At the LC-ωPBE-D3(BJ)/SMD//B3LYP-D4 with no outer waters level, the aqueous conversion of [Sc(OH)4(H2O)2]⁻ (distorted octahedral, singlet) to [Sc(OH)4]⁻ (tetrahedral, singlet) (balanced by liquid water) (remark: not checked against measurements) shows a standard Gibbs energy change at 25 °C of -25.1 kJ/mol.
At the LC-ωPBE-D3(BJ)/SMD//B3LYP-D4 with no outer waters level, the aqueous conversion of [CeCl2(OH)(H2O)5] (dodecahedral, doublet) to [CeCl2(OH)(H2O)3] (octahedral, doublet) (balanced by liquid water) (remark: not checked against measurements) shows a standard Gibbs energy change at 25 °C of -4.3 kJ/mol.